Computed values

[HISS] nitrogen vacancy near the interface of (11̄00)-oriented GaN with Si₃N₄, 3-coordinated site (all Si) in amorphous Si₃N₄, 2.5 Å away from interface 2 (remark: one site in one model; not converged with the cell's size; the same calculation in HSE06 missed its lab check): Fermi level position above the GaN VBM where the stable charge state changes between +3 and +1 = 1.53 eV
[hybrid DFT (HSE06)] interstitial H near the interface of SiO2 on GaN(1-100), 3.5 Å into the amorphous SiO2 from interface 2, bonded to 1 O at charge +1, bonded to 1 Si at charge -1 (remark: one site in one model; a metastable level; this method missed its lab check): Fermi level position above the GaN VBM where the stable charge state changes between 0 and -1 = 1.40 eV, depth of the (0/-1) level below the GaN conduction band minimum = 1.81 eV, defect level (0/-1) above EV of a-SiO₂ = 2.56 eV, (0/-1) charge transition level below the CBM of amorphous SiO₂ = 4.91 eV